Calculated properties

Q: What does r2SCAN+rVV10 give for ordered W0.75Mo0.25SeS (P3m1, #156) (absolute temperature 300 K)?
A: The size of cubic forces relative to harmonic forces in per cent for classical thermal motion is 12, the percent of heat-carrying phonon scattering due to four-phonon processes is 3 and the percentage contribution of tunneling to thermal conductivity is 0.00.